{"compound": "bare amorphous HfO2 surface", "system": "ligand transfer O* + NbF5 → O-NbF4* + F*, which hands F to a top Hf atom (originally bonded to 5 O), periodic surface cell, 1.19 nm² in area", "method": "ωB97M-V//r2SCAN+rVV10", "remark": "not checked against measurements; a higher saddle may lie on the way; a ligand has nearly transferred in the adsorbed state; one patch of a glass that a learned potential made", "ΔE‡ relative to the adsorbed state [eV]": 0.16}
{"compound": "non-crystalline SiO2", "system": "reaction Si-O + HBr → Si-Br + H-O of one molecule with one Si-O bond, for one representative 1.6 Å Si–O bond, attacked Si coordinated by 4 O, leaving O by 2 Si, Si–O–Si angle 165°", "method": "r2SCAN+rVV10", "remark": "a learned potential made the glass", "zero-point energy correction to the pre-reaction complex energy (relative to the free gas and the empty glass) [eV]": 0.04}
{"compound": "pristine Mo(110)", "system": "ordered monolayer of the phosphonic acid C4H11O3P (R-PO(OH)2 → RPO3H* + ½ H2, R = butyl)", "method": "optB88-vdW on rev-vdW-DF2 geometries", "remark": "not checked against measurements; a small difference, which magnifies errors", "reaction energy per additional molecule as coverage goes from 3.58 to 4.09 nm⁻² (negative if favourable) [eV]": -3.3, "reaction energy per additional molecule as coverage goes from 4.09 to 4.77 nm⁻² (negative if favourable) [eV]": -4.1}
{"compound": "(OH + H)/Ge(100)-(2×1) with one pair on every dimer and all pairs oriented alike along the row", "system": "band of the N-C stretch of CH3 bonded to N (mixed with the skeletal bend at Hf bonded to three N and O; N-C stretch of CH2 bonded to C and N; the higher in wavenumber of 2 such; 3 modes per cell) at the reacting site after the step O-H* + Hf(NEtMe)4 → O-Hf(NEtMe)3* + HNEtMe, computational cell 1.3 nm² in area", "method": "rev-vdW-DF2", "remark": "not checked against measurements; the product may have lower forms", "per-cell infrared absorption intensity for light polarized normal to the surface [km/mol]": 33}